HSE06 predicts that Ni5In2Sn [Cmmm] (remark: doubtful: the average over energy may be far from the value at the Fermi level itself, and can even change the other way) has a DOS near EF (about ±0.4 eV) of 0.383 states/eV per atom.
optPBE-vdW gives a Ta-on-Sc substitution in Cu2Ga2ScY [P-3m1, #164] (1/6 substitution) a DOS near EF (about ±0.4 eV) of 0.598 states/eV per atom.
r²SCAN+rVV10 gives a neutral missing O atom (next to 2 Cr and 4 Mg) in CrMg6NiO8 [P4/mmm, #123] (32-atom host supercell) a DOS near EF (about ±0.4 eV) of 0.093 states/eV per atom, an electron spin polarization in an energy window around EF of -34.54 %, a net magnetic moment of the simulation cell (spin only) of 10.71 μB and a largest on-site spin moment of 3.136 μB.
r2SCAN gives a neutral missing Pd atom (next to 12 Pd) in Pd4Rh [R-3m, #166] (35-atom host supercell) a DOS near EF (about ±0.4 eV) of 1.623 states/eV per atom.
mBEEF predicts that Mo2NbSi8W [I4/mmm, #139] has a DOS near EF (about ±0.4 eV) of 0.219 states/eV per atom.
AM05 gives a neutral F interstitial in Lu6RuO12 [R-3] (38-atom cell) a DOS near EF (about ±0.4 eV) of 0.255 states/eV per atom, an electron spin polarization in an energy window around EF of 60.62 %, a net magnetic moment of the simulation cell (spin only) of 5.027 μB and a largest on-site spin moment of 1.727 μB.
TM gives beta-LaS3Yb a DOS near EF (about ±0.4 eV) of 0.005 states/eV per atom.
r2SCAN gives Al5AsTe4 [Immm, #71] a DOS near EF (about ±0.4 eV) of 0.327 states/eV per atom, a Hill shear modulus of 33.47 GPa, an aggregate Young's modulus Y (VRH) of 84.85 GPa, a highest phonon frequency at q = 0 for the cell used in the calculation of 255.1 cm-1, a Hill-averaged Poisson ratio of 0.268 and a polycrystalline longitudinal elastic wave velocity vl of 4.553 km/s.
r²SCAN+SOC predicts that a Zr-on-Y substitution in CuSeY2 [R-3m, #166] (1/14 substitution) has a DOS near EF (about ±0.4 eV) of 0.665 states/eV per atom.
optB88-vdW gives MoTi [Pmmn, #59] a DOS near EF (about ±0.4 eV) of 1.039 states/eV per atom.
r²SCAN+SOC predicts that As substituting for N (site 1 of 3) in In2Al2N3P [Pm] (1 in 12) has a DOS near EF (about ±0.4 eV) of 0.034 states/eV per atom.
r2SCAN gives Ba2Cu3O5 [C2/m] a DOS near EF (about ±0.4 eV) of 0.304 states/eV per atom.